Computed values

SnGeSi2O8 (Imm2) / GGA-PBEsol / longest Ge bond length in the first coordination shell 1.931 Å
Si2GeO6 (C2), biaxial ε∥ = +2.4%, (001) plane / GGA-PBEsol / longest Ge bond length in the first coordination shell 1.760 Å / strain along the (001) plane normal -0.898 %
SnGe (Cm), +0.5% biaxial strain in the (001) plane / GGA-PBE / longest Ge bond length in the first coordination shell 3.324 Å / strain along the (001) plane normal -0.447 %
Sn2ZrGeSi2N8 (Pm), uniaxially strained by -3% along [001] / GGA-PBE / longest Ge bond length in the first coordination shell 1.905 Å / average transverse strain 0.862 %